First-principles data

r2SCAN predicts that ScAgSe2 (P-42_1m) has a hole mass (harmonic mean over directions) of 0.485 m_e, a shear modulus (Hill average) of 29.93 GPa, a Young's modulus (Hill average) of 77.90 GPa, an elastic constant C11 of 98.11 GPa and an elastic constant C12 of 44.71 GPa.
HSE06 predicts that Hf3Se2 (I4/mmm) has a theoretical band gap of 0.0 eV.
BEEF-vdW gives Na3LiCl3Br (P4/mmm) a theoretical band gap of 5.1 eV.
HISS gives Pd3AgCu2 (P-3m1) (shear strain of +3.6% between the [11-20] and [0001] directions) a theoretical band gap of 0.0 eV.
r2SCAN-L predicts that Ge3Si7 (R3m) has a theoretical smallest direct gap of 1.341 eV.
PBEsol gives ZrCuSiP (P4/nmm) an energy of formation of -0.8 eV/atom.
SevenNet-l3i5 (machine-learned potential) gives YAl3Si2O10 (Pnn2) a volume of 12 Å³/atom.
optB88-vdW gives Cu2CdTiS2Se2 (C2) a theoretical band gap of 0.6 eV.
PBEsol predicts that NiAg (R-3m) (remark: doubtful) has a net moment of 0.3 μB/atom.
HSE06 gives TaMoC2 (P-6) a theoretical band gap of 0.0 eV.
r2SCAN gives Ag3Co3Se5S (Cm) a volume of 20 Å³/atom.
PBEsol predicts that HfRu2TiO8 (Cmmm) has a volume of 11 Å³/atom.
PBE0 predicts that ScBiS3 (P2_1/m) has a bulk modulus of 34 GPa.
HSE06 predicts that Rb2CaZnF6 (Fm-3m) has a theoretical band gap of 8.0 eV.
PBEsol+D3 predicts that SiNH6F (R3m) has a lowest optical phonon at the zone centre (negative if imaginary) of -251.4 cm⁻¹.
r2SCAN0 predicts that Mg2AgInSe4 (I-42m) (at a pressure of 3 GPa) has a theoretical band gap of 3.3 eV.
HSE06 gives A15 V3Ga (Pm-3n) (+3% biaxial strain in the (001) plane) a volume of 14 Å³/atom.
PET-MAD-S 1.6+D3(BJ) (machine-learned potential) predicts that AuSbS2 (Cm) has a lowest optical phonon at the zone centre (negative if imaginary) of 67.04 cm⁻¹.
PBEsol+DMFT predicts that Mn3Sn (Pm-3m) (remark: not the ground state) has a largest lasting moment of a d shell in the paramagnet of 3.494 μB and a largest instantaneous moment of a d shell of 3.650 μB.
MACE-MPA-0 (machine-learned potential) predicts that K3LaTb2S6 (C2/m) has an energy of formation of -1.9 eV/atom.
MACE-MPA-0 (machine-learned potential) gives CV2 (P-3m1) (+1.8% shear strain between [0001] and [1-100]) (remark: without LO-TO splitting) a top optical phonon of 560 cm-1.
v2-sregTM gives Na2AgAuTe2 (P-6m2) a theoretical band gap of 0.0 eV.
LDA (VWN) predicts that BaCa3Al8 (P3m1) has a density of states within about 0.4 eV of the Fermi level of 0.493 states/eV per atom.
HSE06 predicts that Hg4Se3Te (R3m) (+2.4% equibiaxial strain in (11-20)) has an energy relative to the unstrained cell of 8.798 meV/atom and a mean in-plane stress, positive in tension of 1.912 GPa.
r2SCAN gives MgIn2 (Cmmm) a density of states within about 0.2 eV of the Fermi level of 0.380 states/eV per atom, a Drude plasma energy (mean over directions) of 8.185 eV and a resistivity times mean free path, ρλ (mean over directions) of 9.960 10⁻¹⁶ Ω m².
r2SCAN gives CaRu2As2 (I4/mmm) an energy of formation of -0.7 eV/atom.
PBEsol predicts that Ag2CuSn (Pmmm) (remark: without LO-TO splitting) has a top optical phonon of 167 cm-1.
MACE-MPA-0 (machine-learned potential) predicts that LiSbAs2 (I-42d) (remark: without LO-TO splitting) has a top optical phonon of 391 cm-1.
LDA gives PtTe (R-3m) (+2.4% uniaxial strain along [1-100]) a density of states within about 0.2 eV of the Fermi level of 0.474 states/eV per atom and a mean Fermi velocity of 7.838 10⁵ m/s.
mTASK gives wurtzite aluminium nitride a theoretical band gap of 6.1 eV. As measured, it has a band gap of 6.2 eV (wurtzite, 298 K).
PBEsol gives Ga3VO7 (R3m) (+2% biaxial strain in the (11-20) plane) a volume of 12 Å³/atom.
HSE06 gives SnGe6S3Te4 (Cm) a theoretical smallest direct gap of 0.612 eV.